SrTbCuSe3 [Cmcm] was studied in r2SCAN shifted to the HSE06 gap, where its refractive index in the long-wavelength limit equals 2.56, its ε∞ equals 6.57, its n(589 nm) equals 2.78, its optical birefringence (λ → ∞) equals 0.080, its double refraction for 589 nm light equals 0.102 and its photon energy hν at the 1 per micron onset of direct absorption equals 2.55 eV.
Within r2SCAN+rVV10 shifted to the HSE06 gap, C₁₃H₉N₅O₅Zn [C2/c] is found to have a refractive index in the long-wavelength limit of 1.84, an ε∞ of 3.37, a n(589 nm) of 1.89, an optical birefringence (λ → ∞) of 0.447, a double refraction for 589 nm light of 0.507 and a νd of 21.
Within r2SCAN+U+rVV10 shifted to the HSE06 gap, Cr₂O₂ClF [Pmm2] is found to have a refractive index in the long-wavelength limit of 1.99, an ε∞ of 3.96, a n(589 nm) of 2.05, an optical birefringence (λ → ∞) of 0.103, a double refraction for 589 nm light of 0.113 and a νd of 24.
Within r2SCAN shifted to the HSE06 gap, MgTe₃O₈ [C2/c] is found to have a refractive index in the long-wavelength limit of 2.16, an ε∞ of 4.68, a n(589 nm) of 2.24, an optical birefringence (λ → ∞) of 0.169, a double refraction for 589 nm light of 0.197 and a νd of 21.
TlSb₃S₅ [P2₁/c] was studied in r2SCAN+rVV10 shifted to the HSE06 gap, where its refractive index in the long-wavelength limit equals 3.16, its ε∞ equals 9.97, its n(589 nm) equals 3.82, its optical birefringence (λ → ∞) equals 0.416, its double refraction for 589 nm light equals 0.780 and its photon energy hν at the 1 per micron onset of direct absorption equals 2.21 eV.
Within r2SCAN+rVV10 shifted to the HSE06 gap, the cesium yttrium iodide Cs₃Y₂I₉ [P6₃/mmc] is found to have a refractive index in the long-wavelength limit of 1.95, an ε∞ of 3.82, a n(589 nm) of 2.03, an optical birefringence (λ → ∞) of 0.009, a double refraction for 589 nm light of 0.010 and a νd of 17.
Within r2SCAN+U+rVV10 shifted to the HSE06 gap, the cesium zinc chromium bromide CsZn₂CrBr₈ [R3̄] is found to have a refractive index in the long-wavelength limit of 2.00, an ε∞ of 4.00, a n(589 nm) of 2.12, an optical birefringence (λ → ∞) of 0.003, a double refraction for 589 nm light of 0.032 and a photon energy hν at the 1 per micron onset of direct absorption of 2.43 eV.
Within r2SCAN+rVV10 shifted to the HSE06 gap, the cesium potassium thallium bromide Cs₂K₃TlBr₆ [C2/m] is found to have a refractive index in the long-wavelength limit of 1.71, an ε∞ of 2.93, a n(589 nm) of 1.75, an optical birefringence (λ → ∞) of 0.013, a double refraction for 589 nm light of 0.016 and a νd of 28.